Calculated properties

Calculations on tetrakis(dimethylamido)hafnium adsorbed on a full inhibitor layer of CF3COOH (bound by CF3COOH + NH2* → C2O2F3* + NH3; 3.4 per nm²), less one molecule per cell, on a-Si3N4 surface bearing 4.3 NH2 groups and 4.3 NH groups per nm² (lateral cell area: 1.16 nm²) with r²SCAN+rVV10 (remark: one patch of a glass that a learned potential made; the slab has a lower form) yield a minimum adsorbate–surface H–H distance of 2.02 Å, a Hf height of the precursor above the pristine layer's top heavy atom of 0.7 Å and a net QTAIM (Bader) charge of the adsorbed species of 0.05 e.
Calculations on (cyclopentadienyl)tris(dimethylamido)hafnium adsorbed on a full inhibitor layer of CF3COOH (bound by CF3COOH + OH* → C2O2F3* + H2O; 4.2 per nm²) on a-HfO2 with an OH site density of 6.7 sites/nm² (lateral cell area: 1.19 nm²) with r²SCAN+rVV10 (remark: one patch of a glass that a learned potential made) yield a minimum adsorbate–surface H–H distance of 1.90 Å, a Hf height of the precursor above the pristine layer's top heavy atom of 1.8 Å and a net QTAIM (Bader) charge of the adsorbed species of 0.07 e.
Calculations on Si2H6 adsorbed on amorphous Si2N2O slab bearing NH2 (1.7 nm⁻²), OH (3.4 nm⁻²) and NH (3.4 nm⁻²) (lateral cell area: 1.18 nm²) with r²SCAN+rVV10 (remark: one patch of a glass that a learned potential made; the slab has a lower form) yield a minimum adsorbate–surface H–H distance of 2.06 Å.
Calculations on H2 adsorbed on amorphous Al2O3 with 7.2 OH per nm², carrying the product of O-H* + Mo(NMe2)4 → O-Mo(NMe2)3* + HNMe2 (1.11 nm² cell) with r²SCAN+rVV10 (remark: its electronic state is in doubt; one patch of a glass that a learned potential made; the precursor's own reaction is doubtful; the slab has a lower form) yield a minimum adsorbate–surface H–H distance of 2.01 Å and a net QTAIM (Bader) charge of the adsorbed species of 0.00 e.
Calculations on H2 adsorbed on a full inhibitor layer of hexamethyldisilazane (bound by SiMe3(NHSiMe3) → Si2C6H18N* + ½ H2; 1.7 per nm²) on clean (100) surface of TiN (lateral cell area: 1.78 nm²) with r²SCAN+rVV10 yield a minimum adsorbate–surface H–H distance of 2.62 Å and a net QTAIM (Bader) charge of the adsorbed species of 0.00 e.
With r²SCAN+rVV10, we obtain for H2 adsorbed on a full inhibitor layer of 3-hexyne (bound by hexyne + H* → C6H11*; 2.8 per nm²) on Cu native-oxide surrogate, Cu2O(100) with 5.6 bridging OH per square nanometer (lateral cell area: 1.43 nm²) a minimum adsorbate–surface H–H distance of 2.24 Å and a net QTAIM (Bader) charge of the adsorbed species of 0.00 e.
With r²SCAN+rVV10, we obtain for GeH4 adsorbed on methylated amorphous SiO2 with 2.8 Si-CH3/nm² and 1.4 OH/nm² (model of SiOCH) (lateral cell area: 1.45 nm²) (remark: one patch of a glass that a learned potential made; the slab may have a lower form) a minimum adsorbate–surface H–H distance of 2.29 Å and a net QTAIM (Bader) charge of the adsorbed species of 0.02 e.
With r²SCAN+rVV10, we obtain for butanethiol adsorbed on θ-TaN(0001), with a full layer of NH in the places of the next N (lateral cell area: 0.89 nm²) (remark: a structure isn't fully relaxed) a minimum adsorbate–surface H–H distance of 1.95 Å and a net QTAIM (Bader) charge of the adsorbed species of -0.02 e.
With r²SCAN+rVV10, we obtain for H2 adsorbed on Si(100)-(2×1), with one H on each dimer atom, carrying the product of Mo(CO)6 → Mo(CO)5* + CO (1.18 nm² cell) a minimum adsorbate–surface H–H distance of 2.53 Å.
With r²SCAN+rVV10, we obtain for H2 adsorbed on a full inhibitor layer of acetylacetone (enol) (bound by Hacac → C5H7O2* + ½ H2; 2.7 per nm²) on W (110), bare (lateral cell area: 1.48 nm²) a minimum adsorbate–surface H–H distance of 2.58 Å and a net QTAIM (Bader) charge of the adsorbed species of 0.00 e.
Calculations on H2 adsorbed on a full inhibitor layer of 1,3-dimethylimidazol-2-ylidene (bound by IMe → C5H7N2* + ½ H2; 2.6 per nm²) on Mo (110), bare (lateral cell area: 1.54 nm²) with r²SCAN+rVV10 yield a minimum adsorbate–surface H–H distance of 2.37 Å and a net QTAIM (Bader) charge of the adsorbed species of -0.01 e.
With r²SCAN+rVV10, we obtain for tetrakis(ethylmethylamido)hafnium adsorbed on AlN(0001) with 0.75 ML NH2 + 0.25 ML NH3 on the surface Al atoms (lateral cell area: 1.00 nm²) (remark: crowded by its periodic images; the polar slab has an unscreened field) a minimum adsorbate–surface H–H distance of 2.17 Å and a net QTAIM (Bader) charge of the adsorbed species of -0.02 e.